Computed values

Crystal; Symmetry; System; Functional; Remark; Result
monoclinic GeMo5Nb6; C2/m; neutral Ge-on-Mo antisite defect (site 2 of 3), supercell size: 24 atoms; mTASK; -; density of states within about 0.4 eV of the Fermi energy 0.510 states/eV per atom
monoclinic Al2Pd5 (001) surface; C2/c; thickness t = 10.7 Å; AM05; doubtful: it includes the strain energy of another functional's geometry; surface formation energy 1.86 J m-2
rhombohedral Ca2LaN2 (11-20) surface; R-3m; thickness t = 3.7 Å; HISS; -; computed band-gap energy 0.00 eV
BaZrSiO5; C2/c; neutral O vacancy (site 2 of 3), 32-atom cell; HSE06 hybrid DFT; -; "computed maximum gap around the Fermi energy 3.248 eV; computed highest occupied to lowest unoccupied eigenvalue gap 3.248 eV"
tetragonal MgPd2Y; P4/mmm; -; DFT (PBEsol); -; Debye temperature (elastic) 269.4 K
hexagonal NiScTi (10-10) surface; P-62m; thickness t = 14.5 Å; DFT-LDA; -; computed band-gap energy 0.00 eV
Ba2OsH6; Fm-3m; (111) surface, 13.8 Å film; OFR2; -; surface formation energy 0.45 J m-2
TiNbWN3; P-6; neutral O interstitial, 36-atom cell; r2SCAN meta-GGA; -; largest host-atom relaxation distance 0.681 Å
Ti2MoWGe4Si4; C222; -; BLYP; -; density of states within about 0.4 eV of the Fermi energy 0.381 states/eV per atom
tetragonal Nb4Ru5Zn (110) surface; P4/mmm; thickness t = 4.4 Å; vdW-DF2; doubtful; density of states within about 0.2 eV of the Fermi energy 0.882 states/eV per atom
trigonal C2TaV; P3; Mo substitutional on Ta (site 3 of 3), 1 in every 9 substituted; TM; doubtful: it includes the strain energy of another functional's geometry; substitutional energy 0.49 eV
delta-Al3Pd2; -; In substitutional on Pd, 1 in every 18 substituted; HSE06 hybrid DFT; -; density of states within about 0.4 eV of the Fermi energy 0.184 states/eV per atom